With GGA-PBEsol, we obtain for an isolated Rh adatom at an Mg-alloyed B-type step edge on Rh(111) (Mg in alternate edge sites) (remark: the adatom is metastable, as it's lower once it enters or rearranges the surface; the added element's arrangement is assumed) a distance to the nearest Rh atom (at the step's foot) of 2.47 Å, a Bader charge (at the step's foot) of -0.26 e and a magnitude of its Hirshfeld spin moment (at the step's foot) of 0.00 μB.
With GGA-PBEsol, we obtain for a single Rh adatom on a pseudomorphic Rh bilayer on the Ir(111) surface (remark: functionals disagree on its spin; the added element's arrangement is assumed) a distance to the nearest Rh atom (at its lowest site) of 2.42 Å, a height above the clean surface's outermost atom (at its lowest site) of 1.76 Å, a Bader charge (at its lowest site) of 0.02 e, a magnitude of its Hirshfeld spin moment (at its lowest site) of 0.00 μB and an energy in the hcp hollow less that in the fcc hollow of -0.124 eV.
With r2SCAN+rVV10, we obtain for an isolated Mo adatom on a pseudomorphic Rh monolayer on Ru(0001) (remark: the added element's arrangement is assumed) a distance to the nearest Rh atom (at its lowest site) of 2.29 Å, a height above the clean surface's outermost atom (at its lowest site) of 1.66 Å, a Bader charge (at its lowest site) of 0.73 e, a magnitude of its Hirshfeld spin moment (at its lowest site) of 0.00 μB and an energy in the hcp hollow less that in the fcc hollow of -0.291 eV.
Calculations on a single Cu adatom on a pseudomorphic Rh bilayer on Cu(111) with r2SCAN+rVV10 (remark: the slab's magnetism may be an artefact; the added element's arrangement is assumed) yield a distance to the nearest Rh atom (at the easiest hop's saddle) of 2.43 Å, a height above the clean surface's outermost atom (at the easiest hop's saddle) of 1.54 Å, a Bader charge (at the easiest hop's saddle) of 0.20 e and a magnitude of its Hirshfeld spin moment (at the easiest hop's saddle) of 0.00 μB.